Calculated properties

Within HSE06 on r²SCAN geometries, an In atom (bonded to 5 O and 1 H; to 5 O without the defect; 2.17 Å from the defect) at an O vacancy holding two H (charge 0; as two H on metals; the missing O was bonded to 2 In and 2 Zn; nearest metals Zn at 2.1 Å, In at 2.2 Å, Zn at 2.6 Å, In at 3.2 Å and Ga at 3.4 Å) in amorphous InGaZnO4 of low density (5.24 g/cm³) (remark: such values missed their lab check, which had only other elements; a learned potential made the glass; includes a lasting rearrangement of the glass; the sign means little, as η is near 1) is found to have a C_Q (e²qQ/h) of ¹¹⁵In of -215 MHz.